{"formula": "zinc-blende cadmium sulphide", "sg": "No. 216", "case": "W at an interstitial site", "xc": "r2SCAN with HSE06 band edges", "remark": "a lower state may be missing; spin-orbit coupling matters here, and is left out; less sure for a partly filled d or f shell", "transition level ε(2+/+) measured from the VBM [eV]": 1.68, "transition level ε(2+/+) measured down from the CBM [eV]": 0.43}
{"formula": "clean (001)-oriented C54 TiSi2 surface", "case": "C atom (bonded to 3 H and Pt, and to Ti of the surface) of intact adsorbed Pt(MeCp)Me3, surface concentration Γ = 0.64 nm⁻²", "xc": "r2SCAN on r2SCAN+rVV10 geometries", "remark": "the thin slab distorts; the surface is metastable, as it has a lower form; partly dissociated, with a bond stretched by over 18%; at best metastable, as a reacted form is lower", "ground-state QTAIM charge of C [e]": -0.29, "Bader charge of C with the core hole (hole charge included) [e]": -1.14, "gain in QTAIM electron population of the adsorbate due to the core hole (exaggerates the charge transfer)": 0.69}
{"formula": "exchange reaction MoO2Cl2(g) + Al(CH3)3(g) → MoO2(CH3)Cl(g) + Al(CH3)2Cl(g)", "xc": "ωB97X-D3(BJ)", "entropy of activation at 298 K and 1 bar (singlet pathway, from separated reactants) [J/(mol K)]": -184.5, "change in zero-point energy on going from the free reactants to the singlet transition state [kJ mol⁻¹]": 5.9}
{"formula": "HF + Ti(OH)3(OTiF(OH)2) → TiF2(OH)2 + Ti(OH)4 (in water)", "case": "purely implicit solvation in pure water, undissociated molecules at 1 M", "xc": "PBE0-D3(BJ)/SMD//B3LYP-D4", "remark": "checked against only a few measurements; the continuum hydrates HF too weakly", "ΔrG(25 °C) [kJ mol⁻¹]": -30.1}